crystal & system & functional & remark & thermodynamic transition level (+2/0) with respect to the valence band maximum of orthorhombic Hf$_{0.5}$Zr$_{0.5}$O$_{2}$ [eV] & (+2/0) charge transition level relative to the o-Hf$_{0.5}$Zr$_{0.5}$O$_{2}$ CBM, measured downward [eV] & thermodynamic transition level ε(+2/0) relative to the valence band maximum of amorphous SiO$_{2}$ [eV] & E$_{C}$ − E$_{t}$ (+2/0, a-SiO$_{2}$) [eV] \\
\hline
Si_Hf defect near the orthorhombic Hf$_{0.5}$Zr$_{0.5}$O$_{2}$(100)/amorphous SiO$_{2}$ interface & interface 1, 6.3 Å deep in orthorhombic Hf$_{0.5}$Zr$_{0.5}$O$_{2}$, O coordination 7 & HSE & one site in one model; involves a charge at which the stack's own anions bond to each other; this method missed its lab check & 1.16 & 4.41 & 1.81 & 5.66 \\